Simulation summary

F interstitial at the B20-CoSi(001)/Ru(0001) CSL interface, solute coverage 1 atom per 0.96 nm², 5:15 coincidence cell, 11.6° rotation, Ru strained 2.5% and -1.4% by r²SCAN (remark: not checked against measurements; an idealized interface, with no sites tried inside the Ru; r2SCAN probably overstates its magnetism; may not be fully relaxed; the host has moments that may be an artifact; the interface was relaxed in a higher electronic state; the conductor would break within itself first) => free-surface segregation energy from an interstitial site in bulk CoSi (negative if bound) (solute on the Ru fracture surface) -5.79 eV